The reaction HF(g) → F(surface) + 1/2 H2(g) on initially bare Cu(111), after adsorbing 18.2 F per nm² (0.66 nm² cell) was studied in r2SCAN+rVV10 (remark: this method missed its lab check; a rebuilt layer, which a real surface needn't reach), where its mean reaction energy (from zero up to this coverage) equals -0.07 eV.
The reaction O(surface) + 2 HF(g) → 2 F(surface) + H2O(g) on rearranged, fluorinated (-111) surface of monoclinic HfO2 with fluorine on it, after exchange of 4.6 oxygen atoms per square nanometer for 2 F each (1.31 nm² surface cell) was studied in rev-vdW-DF2//r2SCAN+rVV10 (remark: not checked against measurements; a rebuilt layer, which a real surface needn't reach), where its mean reaction energy (from zero up to this coverage) equals -1.17 eV and its mean reaction energy (from 3.1 per nm² up to this coverage) equals -1.18 eV.
The reaction HBr(g) → Br(surface) + 1/2 H2(g) on silicon (100) surface, initially bare with p(2×2) buckled dimers, with 13.5 × 10¹⁴ Br atoms/cm² adsorbed (1.18 nm² surface cell) was studied in r2SCAN+rVV10 (remark: this method missed its lab check on metals; a rebuilt layer, which a real surface needn't reach), where its mean reaction energy (from zero up to this coverage) equals -1.23 eV.
The reaction NH2(surface) + HCl(g) → Cl(surface) + NH3(g) on AlN(10-10), with one NH2 on each top Al and one H on each top N, after replacing 1.1 NH2 per nm² by Cl (0.93 nm² cell) was studied in RPA@PBEsol//r2SCAN+rVV10 (remark: not checked against measurements), where its mean reaction energy (from zero up to this coverage) equals -1.02 eV.
Within rev-vdW-DF2//r2SCAN+rVV10, the reaction Cl(g) → Cl(surface) on initially bare Al(111), after adsorbing 7.3 Cl per nm² (0.83 nm² cell) (remark: r2SCAN+rVV10 missed its lab check; a rebuilt layer, which a real surface needn't reach) is found to have a mean reaction energy (from zero up to this coverage) of -3.63 eV.
Within HSE06//r2SCAN+rVV10, the reaction 2 N(surface) + 3 H2O(g) → 3 O(surface) + 2 NH3(g) on originally clean (10-10) surface of β-Si3N4 after replacement of 2 N with 3 O per site at a site density of 4.5 nm⁻² (1.32 nm² surface cell) (remark: not checked against measurements; a rebuilt layer, which a real surface needn't reach; the slab may be too thin) is found to have a mean reaction energy (from zero up to this coverage) of -6.36 eV and a mean reaction energy (from 3.0 per nm² up to this coverage) of -6.85 eV.
The reaction 1/2 Cl2(g) → Cl(surface) on Mo(100) + 15.2 Cl/nm² (adsorbed on the bare surface) (0.79 nm² surface cell) was studied in rev-vdW-DF2//r2SCAN+rVV10 (remark: r2SCAN+rVV10 missed its lab check; a rebuilt layer, which a real surface needn't reach; r2SCAN+rVV10's magnetism here may be an artefact), where its mean reaction energy (from zero up to this coverage) equals -2.16 eV and its mean reaction energy (from 10.1 per nm² up to this coverage) equals -0.82 eV.